Simulation summary

| formula | symmetry | system | theory | volume [Å³ per atom] |
|---|---|---|---|---|
| ordered Mg₀.₅Cd₀.₅S | P4̄m2 | - | PBEsol+D4 | 23.2 |
| K3SH | Pm-3m | - | PBEsol | 25.0 |
| ZrS₂ | C2/m | - | PET-OMat-S+D3(BJ) (machine-learned potential) | 22.0 |
| KHClI | Pm | 8 GPa | r2SCAN+SOC | 22.5 |
| KBrF₂ | R3̄m | - | AM05 | 25.0 |
| ordered Ba₀.₅Sr₀.₅N₃Cl | Pm | - | SevenNet-0 (machine-learned potential) | 19.2 |
| PbGe₄Si | P3m1 | - | MACE-MPA-0 (machine-learned potential) | 25.4 |
| NaBeP | P-6m2 | - | PET-MAD-S 1.6 (machine-learned potential) | 17.3 |
| AlCo₂La₂Si | P4mm | - | HISS | 20.8 |
| Rb₄H₂O₂BrCl | Pm | - | r2SCAN | 25.3 |
| AsSeCl | C2/m | at 1 GPa | rVV10 | 24.5 |
| NiCoGe₄ | R3̄m | - | r2SCAN | 14.9 |
| BiFrN₂ | Fd3̄m | - | PET-MAD-S 1.6 (machine-learned potential) | 26.8 |
| Na2InAlSe4 | I-4 | - | HSE06 | 28.6 |
| Pt₆VTa | Cmmm | +2.4% (001) biaxial strain | r2SCAN+D3(BJ) | 15.5 |
| Ga₄NP₂As | Cm | - | r2SCAN | 18.3 |